Computed values

HISS run on tetragonal Pt2Ni3Al5 (space group #123), (101) facet, thickness t = 11.6 Å finished: computed band gap E_g = 0.00 eV
PBEsol run on BaSr2CrF8 (space group P-1), (110) surface, 7.1 Å film finished: maximum atom-resolved spin moment = 3.166 μ_B
r2SCAN run on hexagonal hafnium lead carbide (Hf2PbC) (space group #194), (11-20) facet, thickness t = 6.7 Å finished: electronic DOS in a window of about ±0.2 eV centered on the Fermi energy = 0.516 states/eV per atom
TM run on monoclinic Pd3Pt2NiGe3 (space group #6), Ir at the Pt position (4-fold site), 1 out of 8 (remark: doubtful: it includes the strain energy of another functional's geometry) finished: substitution energy E_sub = 0.60 eV
LDA run on tetragonal NiCu4Al5 (space group #123), (110) facet, thickness t = 8.3 Å finished: WF = 4.78 eV
r2SCAN+SOC run on orthorhombic CaPdIn2 (space group #63) (remark: doubtful: it includes the strain energy of another functional's geometry) finished: formation enthalpy = -0.72 eV/atom
optB88-vdW run on rhombohedral Sr2CuSi (space group #160), neutral H interstitial defect, 28 atoms/cell finished: electronic DOS in a window of about ±0.4 eV centered on the Fermi energy = 0.587 states/eV per atom
LAK run on Mg12RhIn3 (space group P4/mmm), Pb substituting for In (site 2 of 2), 1 in 6 (remark: doubtful: it includes the strain energy of another functional's geometry) finished: substitution energy E_sub = 0.35 eV
HISS+SOC run on cubic SrLaAuGe (space group #216) finished: computed band gap E_g = 0.00 eV
HSE06 run on K2Li3Br5 (space group C2/m), neutral F interstitial, 30-atom cell, from the pure elements (remark: doubtful: it includes the strain energy of another functional's geometry) finished: ΔE_f = -1.22 eV
r2SCAN run on monoclinic Ba3Pd7Ag2 (space group #12), Zn at the Ag position, 1 out of 6 finished: substitution energy E_sub = -0.60 eV
r2SCAN run on monoclinic In4Al3As4Sb3 (space group #8), Sn at the Al position (next to 3 As and 1 Sb), 1 out of 9 finished: cell length a = 7.550 angstrom, b lattice parameter = 4.359 angstrom, unit-cell edge length c = 24.97 angstrom, ΔV/V (per-atom volumes) = 1.315 %
MS1 run on monoclinic ordered Bi2S2.5Se0.5 (space group #12) (remark: doubtful) finished: hole effective mass (harmonic mean over directions) = 0.991 m_e
PBEsol run on cubic niobium monoxide (NbO) (space group #221), Ba at the Nb position, 1 out of 12 finished: mean dopant–neighbour distance over the 4 closest atoms = 2.358 angstrom, ΔV/V (per-atom volumes) = 5.662 %
TM run on tetragonal YTi2Rh2 (space group #139) (remark: doubtful: it includes the strain energy of another functional's geometry) finished: formation enthalpy = -0.56 eV/atom
r2SCAN run on zircon-type scandium vanadate, C at the O position, 1 out of 24 finished: cell length a = 6.818 angstrom, unit-cell edge length c = 6.172 angstrom, average distance from the impurity site to its closest neighbour = 1.857 angstrom, ΔV/V (per-atom volumes) = 1.258 %